Y2HfPt3Si4 (P-4m2), neutral Pt vacancy (8-fold site), 30-atom cell, from the pure elements by r2SCAN+SOC (remark: doubtful: it includes the strain energy of another functional's geometry) => E_form 3.42 eV
Sr2Pd6Ga (No. 12) by r²SCAN => average nearest-neighbor distance around Sr (CN = 17) 3.362 Å
La4SnPb3O4 (No. 107) by HISS (remark: doubtful) => electronic DOS in a window of about ±0.4 eV centered on the Fermi energy 0.189 states/eV per atom
Ti4In (No. 71) by DFT-LDA => calculated band-gap energy 0.00 eV